r²SCAN run on Zn2Ge2AsP3 (C2) finished: maximum directional lattice thermal conductivity at 300 K from the Boltzmann transport equation with r2SCAN = 30.85 W m-1 K-1
r²SCAN+rVV10 run on ZrRa2S4 (I4/mmm) finished: maximum directional lattice thermal conductivity at 300 K from the Boltzmann transport equation with r2SCAN = 2.32 W m-1 K-1
r²SCAN+rVV10 run on ZnCu2SiTe3S (Cm) finished: maximum directional lattice thermal conductivity at 300 K from the Boltzmann transport equation with r2SCAN = 6.80 W m-1 K-1
r²SCAN run on Al4CdAs4Se (Imm2), temperature: 300 finished: maximum directional lattice thermal conductivity at 300 K from the Boltzmann transport equation with r2SCAN = 17.38 W m-1 K-1, mean κ_lat at 300 K with no phonon–isotope scattering (r2SCAN phonon BTE) = 12.96 W m-1 K-1, relative weight of four-phonon processes in the scattering of heat-conducting phonons at 300 K (r2SCAN Boltzmann transport) = 11.1 %, phonon mean-free-path at a normalised accumulated thermal conductivity of 0.5 at 300 K (Peierls–Boltzmann equation, r²SCAN) = 154.1 nm, lattice contribution to the thermal conductivity along a at 300 K (Boltzmann transport, r2SCAN functional) = 17.38 W m-1 K-1, lattice thermal conductivity along the b axis at 300 K (BTE, r2SCAN) = 8.23 W m-1 K-1
r²SCAN run on BiLuSrBaO6 (Pc) finished: maximum directional lattice thermal conductivity at 300 K from the Boltzmann transport equation with r2SCAN = 2.57 W m-1 K-1
r²SCAN+rVV10 run on Ga2Mg3Se6 (R3) finished: maximum directional lattice thermal conductivity at 300 K from the Boltzmann transport equation with r2SCAN = 4.47 W m-1 K-1
r²SCAN run on In2SrAs2 (P2/m) finished: maximum directional lattice thermal conductivity at 300 K from the Boltzmann transport equation with r2SCAN = 3.63 W m-1 K-1
r²SCAN+rVV10 run on FeSbS (P2_1/c) finished: maximum directional lattice thermal conductivity at 300 K from the Boltzmann transport equation with r2SCAN = 20.41 W m-1 K-1
r²SCAN+rVV10 run on ScBiCa2O6 (P2_1/c) finished: maximum directional lattice thermal conductivity at 300 K from the Boltzmann transport equation with r2SCAN = 4.91 W m-1 K-1
r²SCAN run on InGa2AlO6 (C2/c) finished: maximum directional lattice thermal conductivity at 300 K from the Boltzmann transport equation with r2SCAN = 16.77 W m-1 K-1, r2SCAN isotope effect P = (κ_pure − κ_nat)/κ_nat on the lattice thermal conductivity at 300 K = 0.54 %
r²SCAN run on LaBO3 (Pnma) finished: maximum directional lattice thermal conductivity at 300 K from the Boltzmann transport equation with r2SCAN = 4.11 W m-1 K-1
r²SCAN+rVV10 run on GaZnSbTe (R3m) finished: maximum directional lattice thermal conductivity at 300 K from the Boltzmann transport equation with r2SCAN = 16.76 W m-1 K-1